Calculated properties

HfNbMn2 [Fm-3m], (110) surface, 4.3 Å film | PBEsol+SOC | total magnetic moment per atom: 0.73 μ_B/atom
InGa5Al2As8 [R3m], neutral fluorine in an interstitial position, 48-atom cell | r²SCAN | maximum change in position of a host atom: 0.413 Å
(100) K2NiF4-type C2S surface, 5.3 Å film | r2SCAN+D3(BJ) | ionisation energy: 4.04 eV
(100) KPdH surface [Cmcm], 13.6 Å film | DFT-LDA | ionisation energy: 3.50 eV
Hg3InGa2Te3I3 [P31m] | MACE-MPA-0+D3(BJ) (machine-learned potential) | G_VRH: 12.31 GPa | Hill Young's modulus EH: 31.54 GPa | frequency of the highest optical mode at Γ in the computed cell: 231.4 cm^-1 | mixing enthalpy with respect to P3m1 HgGaTeI and P3m1 HgInTeI: -0.143 meV atom⁻¹ | Hill-averaged Poisson ratio: 0.281
Ca2Mg5As3N2 [I4/mmm], silicon-for-arsenic substitution (12-fold site), 1 in 12 | HSE12s | DOS within ~0.4 eV of EF: 0.320 states/eV per atom
(100) Pb2HgS3 surface [C2/m], 6.0 Å film | HISS+SOC | ionisation energy: 5.13 eV
(010) Sc5GaN6 surface [C2/m], 14.1 Å film | GGA-PBEsol | ionisation energy: 3.48 eV